In$_4$NAs$_3$ in R3m, No. 160, (11$\bar{2}$0) facet, thickness t = 8.1 Å; DFT-PBEsol (remark: doubtful: it includes the strain energy of another functional's geometry); surface energy: 0.38 J/m2
MgZn$_2$O$_3$ in Imm2, No. 44, (010) facet, thickness t = 14.5 Å; DFT-PBE; ionization potential (IP): 6.16 eV